First-principles data

Compound  Symmetry  Case  Theory  Remark  Result
hexagonal Ta4GaC3 (tantalum gallium carbide)  P63/mmc, #194  N_C center (site 1 of 2), 16.7% N substitution  DFT (PBEsol)  -  near-Fermi-level density of states (DOS, window half-width ≈ 0.4 eV) 0.317 states/eV per atom
cubic Mg-Sc-Zn-In compound MgScZnIn  F-43m, #216  Au_Mg center, substitution level 1/8  MS0  -  near-Fermi-level density of states (DOS, window half-width ≈ 0.4 eV) 0.350 states/eV per atom
tetragonal Sc-Ti-Fe compound ScTi2Fe3  P4/mmm, #123  W_Ti center, substitution level 1/8  PET-OMAD-S (machine-learned potential)  -  energy of substitution 0.43 eV
tetragonal Ta-W-Mo compound Ta4W5Mo  P4/mmm, #123  (110) facet, 9.0 Å thick layer  PET-MAD-S 1.6 (machine-learned potential)  -  surface energy per unit area 3.08 J m⁻²
tetragonal CsCo2Se2 (cesium cobalt selenide)  I4/mmm, #139  Te_Se center, substitution level 1/10  DFT (PBEsol)  -  unit-cell edge length a 3.856 Å; c 14.34 Å; ⟨d⟩ from the doped site to its 4 NNs 2.467 Å; ΔV_atom/V_atom 1.915 %
RbYIn2Cl6  R3  -  DD-RSH-CAM  -  calculated largest energy gap near the Fermi level 5.513 eV; calculated ε(lowest unoccupied) − ε(highest occupied) 5.513 eV
Y4NbN5  I4  -  DFT (PBEsol)  -  min. optical phonon freq. at Γ (imag. as negative) 135.5 cm-1
trigonal TaV3Ga2C2 (tantalum vanadium gallium carbide)  P3m1, #156  -  DFT (PBEsol)  -  calculated band gap 0.00 eV
monoclinic W-Al compound WAl4  Cm, #8  Ge_Al center (site 2 of 7), substitution level 1/24  DFT (PBEsol)  -  energy of substitution 0.22 eV
rhombohedral Ba2SeTe  R-3m, #166  Bi_Te center, substitution level 1/7  mTASK  -  total spin moment per cell 0.969 Bohr magnetons; largest atomic spin magnetic moment 0.361 Bohr magnetons
monoclinic CrP4 (chromium phosphide)  C2/c, #15  (001) facet, 7.9 Å thick layer  r2SCAN meta-GGA  doubtful  surface energy per unit area 0.50 J m⁻²
monoclinic SrCd2PbTe4 (strontium cadmium lead telluride)  P2/m, #10  -  r²SCAN+rVV10  -  calculated band gap 0.20 eV